Calculated properties

DFT (r2SCAN) predicts that interstitial sulfur ($\mathrm{S_{i}}$) in Hf$_{5}$Si$_{3}$N (P6$_{3}$/mcm) (remark: with one N atom pushed out of its site, with the framework broken) has a binding energy of an extra sulfur atom to the host lattice of -0.88 eV.
DFT (r2SCAN) predicts that InTaO4 (C2/m) has a net magnetization of 0.00 Bohr magnetons per atom.